We ran r²SCAN on Th2NbB6C3 [P6/mmm] and found that its calculated Eg is 0.00 eV.

We ran HSE on Ba2MgTaO6 [Fm-3m] and found that its calculated Eg is 0.00 eV.